Relaxed structures from a DFT study of Mg on C's site next to interstitial C in C (Fd-3m)

They can include metastable forms, forms that only their symmetry keeps from distorting, and reference structures, such as a clean host or a free molecule. Many lattices were held, and may come from another functional. Learned potentials proposed many of the starting structures, and made any amorphous part.

A supercell with the defect (216 C and 1 Mg atoms, charge -1, net moment 1 μB), relaxed in HSE06:
217
Lattice="0 0 10.6793 0 -10.6793 0 10.6793 0 0" pbc="T T T"
C 1.747 -4.417 0.145
C 4.125 -6.794 0.308
C 0.442 -10.244 0.445
C 4.003 -10.238 0.44
C 7.573 -10.243 0.449
C 2.225 -8.454 0.446
C 5.804 -8.474 0.447
C 9.34 -8.459 0.445
C 7.569 -6.672 0.44
C 5.784 -4.895 0.446
C 9.375 -4.875 0.422
C 7.574 -3.112 0.445
C 2.205 -1.365 0.422
C 5.79 -1.33 0.445
C 0.432 -6.671 0.451
C 4.001 -3.102 0.451
C 9.36 -1.35 0.465
Mg 2.931 -5.601 1.147
C 0.409 -3.078 1.109
C 6.685 -9.355 1.331
C 10.217 -9.362 1.338
C 3.112 -9.345 1.331
C 4.906 -7.576 1.308
C 8.453 -7.563 1.334
C 6.675 -5.782 1.331
C 10.245 -5.776 1.346
C 8.468 -3.987 1.337
C 3.106 -2.236 1.347
C 6.692 -2.207 1.338
C 1.317 -0.459 1.337
C 4.893 -0.444 1.334
C 8.458 -0.449 1.342
C 1.305 -7.59 1.363
C 4.92 -3.975 1.363
C 10.159 -2.149 1.526
C 1.336 -4.006 1.638
C 2.222 -10.241 2.221
C 5.783 -10.231 2.224
C 9.336 -10.235 2.234
C 0.414 -8.483 2.219
C 7.561 -8.453 2.224
C 3.997 -8.447 2.216
C 5.778 -6.667 2.216
C 9.341 -6.672 2.228
C 7.571 -4.891 2.221
C 5.813 -3.084 2.218
C 4.002 -1.331 2.228
C 7.565 -1.326 2.234
C 0.437 -4.96 2.35
C 2.29 -3.107 2.35
C 9.286 -3.101 2.315
C 0.432 -1.277 2.316
C 2.085 -6.791 2.352
C 4.122 -4.754 2.352
C 1.328 -9.351 3.117
C 4.889 -9.337 3.108
C 8.446 -9.342 3.116
C 3.09 -7.577 3.124
C 6.667 -7.559 3.108
C 10.222 -7.574 3.123
C 4.907 -5.76 3.124
C 8.45 -5.784 3.118
C 6.681 -3.998 3.116
C 4.904 -2.213 3.123
C 3.114 -0.441 3.118
C 6.672 -0.437 3.116
C 1.302 -5.855 3.203
C 3.185 -3.972 3.203
C 10.21 -4.018 3.181
C 1.348 -2.2 3.181
C 8.418 -2.218 3.165
C 10.228 -0.408 3.165
C 0.44 -10.216 4.028
C 4.006 -10.229 4.003
C 7.559 -10.229 4.006
C 2.23 -8.476 4.02
C 9.334 -8.456 4.006
C 5.78 -8.449 3.999
C 4.001 -6.67 3.995
C 7.559 -6.675 4.003
C 2.237 -4.907 4.035
C 5.806 -4.9 4.02
C 9.325 -4.904 4.038
C 0.443 -3.113 4.041
C 7.546 -3.11 4.028
C 2.234 -1.315 4.038
C 5.786 -1.325 4.006
C 9.333 -1.324 4.03
C 0.414 -6.699 4.062
C 4.029 -3.083 4.062
C 3.113 -9.35 4.901
C 6.67 -9.34 4.892
C 10.231 -9.337 4.902
C 1.329 -7.586 4.91
C 4.89 -7.56 4.888
C 8.446 -7.568 4.892
C 3.123 -5.793 4.9
C 6.681 -5.783 4.901
C 10.211 -5.803 4.922
C 1.341 -4.011 4.909
C 4.916 -3.999 4.91
C 8.438 -4.006 4.909
C 3.133 -2.202 4.922
C 6.667 -2.221 4.902
C 10.228 -2.218 4.91
C 1.336 -0.429 4.909
C 4.899 -0.437 4.892
C 8.446 -0.437 4.904
C 2.23 -10.226 5.79
C 5.786 -10.23 5.782
C 9.34 -10.228 5.786
C 0.441 -8.465 5.788
C 4.006 -8.454 5.782
C 7.56 -8.455 5.782
C 2.228 -6.688 5.781
C 5.784 -6.676 5.782
C 9.329 -6.686 5.791
C 0.44 -4.905 5.784
C 4.019 -4.898 5.781
C 7.556 -4.9 5.79
C 2.235 -3.11 5.784
C 5.795 -3.111 5.788
C 9.334 -3.114 5.785
C 0.444 -1.325 5.785
C 4.016 -1.319 5.791
C 7.558 -1.33 5.786
C 1.334 -9.339 6.674
C 4.898 -9.343 6.669
C 8.451 -9.345 6.675
C 3.117 -7.568 6.674
C 6.673 -7.567 6.669
C 10.229 -7.587 6.663
C 1.337 -5.803 6.655
C 4.898 -5.786 6.674
C 8.44 -5.794 6.662
C 3.133 -4.007 6.654
C 6.67 -4.004 6.674
C 10.225 -4.01 6.656
C 1.34 -2.216 6.656
C 4.917 -2.22 6.663
C 8.446 -2.222 6.669
C 3.125 -0.431 6.662
C 6.676 -0.442 6.675
C 10.232 -0.436 6.669
C 0.439 -6.708 7.527
C 2.237 -4.907 7.522
C 9.323 -4.909 7.527
C 0.443 -3.113 7.522
C 4.039 -3.108 7.527
C 2.24 -1.313 7.527
C 9.339 -1.329 7.546
C 0.447 -10.223 7.553
C 4.009 -10.235 7.555
C 7.565 -10.235 7.565
C 2.228 -8.457 7.564
C 5.787 -8.456 7.558
C 9.342 -8.463 7.565
C 4.009 -6.678 7.561
C 7.566 -6.679 7.555
C 5.787 -4.897 7.564
C 7.553 -3.116 7.553
C 5.793 -1.332 7.565
C 3.121 -9.358 8.438
C 4.9 -7.57 8.443
C 8.449 -7.575 8.449
C 3.114 -5.784 8.444
C 6.689 -5.791 8.438
C 10.204 -5.841 8.365
C 1.348 -4.018 8.359
C 8.434 -4.007 8.419
C 3.171 -2.194 8.365
C 10.228 -2.218 8.409
C 1.338 -0.424 8.419
C 4.906 -0.439 8.449
C 6.676 -9.346 8.453
C 10.236 -9.348 8.456
C 1.332 -7.566 8.452
C 4.896 -4.002 8.452
C 6.678 -2.226 8.456
C 8.457 -0.448 8.453
C 0.383 -4.98 9.176
C 2.31 -3.053 9.176
C 2.225 -10.236 9.335
C 5.792 -10.236 9.341
C 9.349 -10.244 9.347
C 0.446 -8.456 9.347
C 4 -8.481 9.314
C 7.566 -8.461 9.341
C 2.23 -6.664 9.341
C 5.812 -6.67 9.314
C 9.338 -6.688 9.326
C 3.994 -4.899 9.341
C 7.566 -4.894 9.335
C 5.786 -3.116 9.347
C 9.325 -3.119 9.276
C 0.449 -1.315 9.276
C 4.019 -1.328 9.326
C 7.575 -1.34 9.347
C 10.205 -4.078 10.011
C 1.409 -2.196 10.011
C 4.898 -9.353 10.228
C 8.457 -9.351 10.234
C 1.337 -9.347 10.236
C 3.142 -7.589 10.205
C 6.683 -7.568 10.228
C 10.229 -7.566 10.232
C 1.253 -5.758 10.176
C 4.92 -5.811 10.205
C 8.461 -5.783 10.227
C 6.677 -4.007 10.236
C 3.088 -3.923 10.176
C 4.896 -2.219 10.232
C 8.472 -2.24 10.234
C 3.113 -0.452 10.227
C 10.249 -0.463 10.234
C 6.682 -0.448 10.234
C 0.699 -3.368 10.516
